Fe3Ni2 (space group C2/m) by PBE => cell parameter a 11.68 angstrom, b-axis lattice constant 4.034 angstrom, lattice parameter c 2.464 angstrom, mass density 8.252 g cm⁻³, average nearest-neighbor distance 2.437 angstrom, ∠(a, c) of the conventional cell 98.97 °
InN3Sc2 (space group P-3m1) by PBEsol => cell parameter a 3.222 angstrom, lattice parameter c 7.779 angstrom
Cd3Na2S4 (space group P-43m), Sr_Na center (site 2 of 2), 1 in 8 by PBEsol => cell parameter a 6.107 angstrom, average distance from the dopant site to its 4 nearest neighbors 2.809 angstrom, volumetric strain based on volume per atom 2.735 %
beta-TaNO (space group P21/c), Mo substituting for Ta, 1 in 8 by PBE => cell parameter a 5.003 angstrom, b-axis lattice constant 5.048 angstrom, lattice parameter c 5.216 angstrom, average distance from the dopant site to its 7 nearest neighbors 2.086 angstrom, volumetric strain based on volume per atom -0.537 %
zinc germanium nitride (space group R3m), Si_N center (next to 1 Ge and 3 Zn), under -0.8% of biaxial strain in the (0001) plane (on the ordered crystal's own axes), 1 in 14 by PBEsol => cell parameter a 3.158 angstrom, lattice parameter c 16.25 angstrom, average distance from the dopant site to its 4 nearest neighbors 2.239 angstrom, volumetric strain based on volume per atom 2.783 %
ordered Ga0.5Al1.5BAs3 (space group P1) by PBE => cell parameter a 3.825 angstrom, b-axis lattice constant 6.678 angstrom, lattice parameter c 10.20 angstrom, mass density 4.268 g cm⁻³, average nearest-neighbor distance 2.253 angstrom, average bond length from Ga to its 4 closest atoms 2.447 angstrom
Al2C4Nb3Ti3 (space group P3m1), Hg_Al center (next to 6 Al and 6 Nb), 12.5% Hg by PBEsol => cell parameter a 3.099 angstrom, lattice parameter c 18.67 angstrom, average distance from the dopant site to its 12 nearest neighbors 3.010 angstrom, volumetric strain based on volume per atom 0.803 %
fluorite-type In2Pt, Zn_In center, 1 in 16 by r2SCAN => cell parameter a 6.385 angstrom, average distance from the dopant site to its 4 nearest neighbors 2.735 angstrom, volumetric strain based on volume per atom -1.202 %